At the harmonic transition-state theory on RPBE//rev-vdW-DF2 level, the reaction MoF$_5$* + Al* → MoF$_4$* + AlF* on the Mo(110) surface (remark: only an estimate, as no saddle converged) shows a log10 of the forward rate constant in s⁻¹ at 200 °C, per site at unit coverages of 7.1, a log10 of the forward rate constant in s⁻¹ at 300 °C, per site at unit coverages of 8.0, a log10 of the forward rate constant in s⁻¹ at 400 °C, per site at unit coverages of 8.7 and a common logarithm of the rate constant of the back reaction in s⁻¹ per site, at 300 °C and unit coverages of -4.9.
At the harmonic transition-state theory on r²SCAN+rVV10//rev-vdW-DF2 level, the loss of one H atom from a ligand of adsorbed Ru(acac)2 yielding Ru(CH$_3$C(O)CHC(CH$_2$)O)(acac)* and H* on Ru(0001) (acac: acetylacetonate) (remark: the same calculation in rev-vdW-DF2 missed its lab check on barriers) shows a log10 k$_{fwd}$ (s⁻¹) at 200 °C of 12.7, a log10 k$_{fwd}$ (s⁻¹) at 300 °C of 12.8, a log10 k$_{fwd}$ (s⁻¹) at 400 °C of 12.9 and a common logarithm of the rate constant of the back reaction in s⁻¹ per site, at 300 °C and unit coverages of 4.4.
At the harmonic transition-state theory on rev-vdW-DF2 level, SiCl$_2$F$_2$* → SiCl$_2$F* + F* on the Si-terminated C54-TiSi$_2$(111) surface (remark: this method missed its lab check on barriers; DFT didn't follow the whole path) shows a log10 k$_{fwd}$ (s⁻¹) at 200 °C of 4.9, a log10 k$_{fwd}$ (s⁻¹) at 300 °C of 6.1, a log10 k$_{fwd}$ (s⁻¹) at 400 °C of 7.0, a common logarithm of the rate constant of the back reaction in s⁻¹ per site, at 300 °C and unit coverages of 3.4 and a log10 of the reactive sticking coefficient at 300 °C of -7.6.
At the harmonic transition-state theory on optB88-vdW//rev-vdW-DF2 level, bond scission in cyclo[C(CH$_2$CH$_3$)(SiCl$_2$)CHCHCHCH]* giving (EtCp)* and SiCl$_2$* on the Ni-terminated (100) facet of δ-Ni$_2$Si (cell edges b < a < c) (remark: the same calculation in rev-vdW-DF2 missed its lab check on barriers) shows a log10 k$_{fwd}$ (s⁻¹) at 200 °C of 1.7, a log10 k$_{fwd}$ (s⁻¹) at 300 °C of 4.0, a log10 k$_{fwd}$ (s⁻¹) at 400 °C of 5.6 and a common logarithm of the rate constant of the back reaction in s⁻¹ per site, at 300 °C and unit coverages of 2.1.
At the harmonic transition-state theory on optB88-vdW//rev-vdW-DF2 level, the reaction MeCpH* → (MeCp)* + H* on Rh(211) (MeCpH: 1-methylcyclopentadiene) (remark: the same calculation in rev-vdW-DF2 missed its lab check on barriers) shows a log10 k$_{fwd}$ (s⁻¹) at 200 °C of 6.5, a log10 k$_{fwd}$ (s⁻¹) at 300 °C of 7.6, a log10 k$_{fwd}$ (s⁻¹) at 400 °C of 8.5, a common logarithm of the rate constant of the back reaction in s⁻¹ per site, at 300 °C and unit coverages of 4.5 and a log10 of the reactive sticking coefficient at 300 °C of 0.0.
At the harmonic transition-state theory on RPBE//rev-vdW-DF2 level, the surface reaction CH$_3$C(C)(CH$_2$)NH$_2$_ads → CH$_3$C(CH$_2$)NH$_2$_ads + C$_{ads}$ over Co(0001) shows a log10 k$_{fwd}$ (s⁻¹) at 200 °C of 5.0, a log10 k$_{fwd}$ (s⁻¹) at 300 °C of 6.4, a log10 k$_{fwd}$ (s⁻¹) at 400 °C of 7.3 and a common logarithm of the rate constant of the back reaction in s⁻¹ per site, at 300 °C and unit coverages of 7.4.
According to harmonic transition-state theory on optB88-vdW//rev-vdW-DF2, the reaction Mo(NH)I* → MoNI* + H* on Mo/N-terminated β-Mo2N(001) (remark: the same calculation in rev-vdW-DF2 missed its lab check on barriers; the program warned about an electronic state) has a log10 k$_{fwd}$ (s⁻¹) at 200 °C of 2.8, a log10 k$_{fwd}$ (s⁻¹) at 300 °C of 4.5, a log10 k$_{fwd}$ (s⁻¹) at 400 °C of 5.8 and a common logarithm of the rate constant of the back reaction in s⁻¹ per site, at 300 °C and unit coverages of 3.3.
At the harmonic transition-state theory on r²SCAN+rVV10//rev-vdW-DF2 level, SiCl$_4$(a) → SiCl$_3$(a) + Cl(a) on CoSi(100)-Co/Si (remark: the same calculation in rev-vdW-DF2 missed its lab check on barriers; the slab's lower magnetic state isn't used) shows a log10 k$_{fwd}$ (s⁻¹) at 200 °C of 5.9, a log10 k$_{fwd}$ (s⁻¹) at 300 °C of 7.1, a log10 k$_{fwd}$ (s⁻¹) at 400 °C of 7.9, a common logarithm of the rate constant of the back reaction in s⁻¹ per site, at 300 °C and unit coverages of -3.7 and a log10 of the reactive sticking coefficient at 300 °C of -2.8.
At the harmonic transition-state theory on optB88-vdW//rev-vdW-DF2 level, Ir(cyclo-C(CH$_2$)CHCHCHCH)* → Ir* + cyclo-C(CH$_2$)CHCHCHCH* on Ir(211) (remark: the same calculation in rev-vdW-DF2 missed its lab check on barriers) shows a log10 k$_{fwd}$ (s⁻¹) at 200 °C of 2.2, a log10 k$_{fwd}$ (s⁻¹) at 300 °C of 4.1, a log10 k$_{fwd}$ (s⁻¹) at 400 °C of 5.5 and a common logarithm of the rate constant of the back reaction in s⁻¹ per site, at 300 °C and unit coverages of 7.4.
At the harmonic transition-state theory on RPBE//rev-vdW-DF2 level, dissociation of adsorbed SiClI$_3$ into SiClI$_2$* and I* on Si-terminated CoSi$_2$(111) (remark: the reactant is unbound in this method, so this means little) shows a log10 k$_{fwd}$ (s⁻¹) at 200 °C of 7.9, a log10 k$_{fwd}$ (s⁻¹) at 300 °C of 8.9 and a log10 k$_{fwd}$ (s⁻¹) at 400 °C of 9.5.
According to harmonic transition-state theory on RPBE//rev-vdW-DF2, AlH(CH$_3$)Br* dissociation to AlHBr* + CH$_3$* on Al$_3$Ta(110)-Al has a log10 k$_{fwd}$ (s⁻¹) at 200 °C of 7.1, a log10 k$_{fwd}$ (s⁻¹) at 300 °C of 8.1, a log10 k$_{fwd}$ (s⁻¹) at 400 °C of 8.8, a common logarithm of the rate constant of the back reaction in s⁻¹ per site, at 300 °C and unit coverages of 12.5 and a log10 of the reactive sticking coefficient at 300 °C of 0.0.